{"compound": "HfZrS₄", "space_group": "C2/m, monoclinic", "method": "DFT-LDA", "calculated energy gap [eV]": 0.58}
{"compound": "TaWS₃Se", "space_group": "P3m1, trigonal", "system": "substitutional tellurium impurity at the selenium site (next to 3 W), 1 in 6", "method": "PET-OMat-S (machine-learned potential)", "remark": "doubtful: it includes the strain energy of another functional's geometry", "ΔE_sub [eV]": 0.74}
{"compound": "GaAlSb₂", "space_group": "Cm, monoclinic", "method": "DFT (PBE)", "closest atom–atom distance [Å]": 2.691}
{"compound": "HfZr₃Se₈", "space_group": "P3̄m1, trigonal", "system": "2D sheet, 2 layers", "method": "rev-vdW-DF2", "electron affinity (EA) [eV]": 5.40}
{"compound": "Zr3Nb2Ga3", "space_group": "P63/mcm", "system": "Zn substituting for Ga, 1 in 12", "method": "DFT (PBEsol)", "DOS near EF (about ±0.4 eV) [states/eV per atom]": 0.697}
{"compound": "Al2NP", "space_group": "P3m1", "method": "DFT (PBE)", "average volume per atom [A^3/atom]": 15.3}
{"compound": "AuGaO₂", "space_group": "P6₃/mmc, hexagonal", "system": "neutral vacant gold site, 32-atom cell", "method": "PW91", "remark": "doubtful", "DOS near EF (about ±0.4 eV) [states/eV per atom]": 0.143}
{"compound": "Al4GaB7N12", "space_group": "P3m1", "method": "PET-OMat-S (machine-learned potential)", "elastic tensor component C44 [GPa]": 143.5, "highest zone-center phonon frequency of the computed cell [1/cm]": 1106, "excess enthalpy over a mechanical mixture of P3m1 AlB₂N₃ and P3m1 AlGa₂N₃ [meV/atom]": 59.78, "ν_VRH": 0.236, "empirical Vickers hardness estimate [GPa]": 24.74, "vL (polycrystal) [km/s]": 11.38}